Calculated properties

Formula; Space group; Case; Theory; Remark; Result
C; Fd-3m; tungsten replacing carbon at the Shockley partial of 90° character, Burgers vector 1/6⟨112⟩, line along ⟨110⟩, glide plane (111), core structure: glide set, with the double-period reconstruction, one defect per 10.1 Å of line; HSE06 on r2SCAN geometries; the same calculation in r2SCAN missed its lab check in Si; "segregation energy to the dislocation with EF at VBM + 0.01 eV, sign chosen so that positive means attraction 4.94 eV; segregation energy to the dislocation with EF at VBM + 4.81 eV, sign chosen so that positive means attraction 7.06 eV"
regular Si–N bond, near-interface, Si3N4 on Al0.25Ga0.75N polar faces; -; 1.1 Å into the amorphous Si3N4 from interface 2, the N face, (000-1), of Al0.25Ga0.75N against Si3N4, total charge 0, reaction: among the atoms of Si-N + a free H atom, a step that forms N-H; RPBE; "one path at one site in one model; an end point may not be fully relaxed; the start is hardly a minimum; not checked against measurements"; EIS relative to neutral site + free H atom -0.06 eV
baddeleyite-type HfO2; -; Sc replacing Hf paired with a Cu interstitial defect, total spin moment of 1 μB in the -1 charge state and 0 μB in the -2 charge state; hybrid DFT (HSE06); "one charge is never the lowest (negative U); the host also self-traps holes; such values missed their lab check"; photoluminescence linewidth at 0 K for recombination of a valence-band hole with the defect in charge state -2 0.50 eV
H_i near the Si3N4/GaN(1-100) interface; -; d = 4.6 Å from interface 2 into a-Si3N4, bonding: 1 N (q = +1), 1 Si (q = -1); DFT (r2SCAN); "one site in one model; the same calculation in HSE06 missed its lab check"; U_eff (q = 0) -4.22 eV